Simulation summary

Formula  Space group  Theory  Result
orthorhombic MoNi2Ir  No. 62  DFT-r2SCAN  elongation of the equilibrium shape 1.03; flatness of the equilibrium shape 1.03; mean surface energy of the equilibrium shape 2.69 J/m²; formation energy of a 5 nm particle 0.092 eV per atom; sphericity of the equilibrium shape 0.95
monoclinic Hf2Te  No. 12  DFT-r2SCAN  elongation of the equilibrium shape 1.55; flatness of the equilibrium shape 1.37; share of the equilibrium shape on its main form of face 41.7 %; mean surface energy of the equilibrium shape 0.91 J/m²; formation energy of a 5 nm particle -0.373 eV per atom; sphericity of the equilibrium shape 0.84
tetragonal lithium aluminum ditelluride  No. 122  r2SCAN+rVV10  elongation of the equilibrium shape 1.12; flatness of the equilibrium shape 1; share of the equilibrium shape on its main form of face 39 %; mean surface energy of the equilibrium shape 0.50 J/m²; formation energy of a 5 nm particle -0.707 eV per atom; sphericity of the equilibrium shape 0.93
B1 lanthanum monoarsenide  -  r2SCAN+rVV10  elongation of the equilibrium shape 1; flatness of the equilibrium shape 1; share of the equilibrium shape on its main form of face 100 %; mean surface energy of the equilibrium shape 0.775 J/m²; formation energy of a 5 nm particle -1.622 eV per atom; sphericity of the equilibrium shape 0.81
tetragonal ScRuAl  No. 107  DFT-r2SCAN  elongation of the equilibrium shape 1; flatness of the equilibrium shape 1.32; share of the equilibrium shape on its main form of face 38 %; mean surface energy of the equilibrium shape 1.80 J/m²; formation energy of a 5 nm particle -0.455 eV per atom; sphericity of the equilibrium shape 0.94
YCu2Te3  C2/m  r2SCAN+rVV10  elongation of the equilibrium shape 1.39; flatness of the equilibrium shape 1.16; share of the equilibrium shape on its main form of face 23 %; mean surface energy of the equilibrium shape 0.433 J/m²; formation energy of a 5 nm particle -0.590 eV per atom; sphericity of the equilibrium shape 0.89
trigonal ScMg2Rh3  No. 164  DFT-r2SCAN  elongation of the equilibrium shape 1.02; flatness of the equilibrium shape 1; share of the equilibrium shape on its main form of face 37 %; mean surface energy of the equilibrium shape 1.83 J/m²; formation energy of a 5 nm particle -0.512 eV per atom; sphericity of the equilibrium shape 0.95
Pb2ZrTiO6  P4mm  DFT-r2SCAN  elongation of the equilibrium shape 1; mean surface energy of the equilibrium shape 0.893 J/m²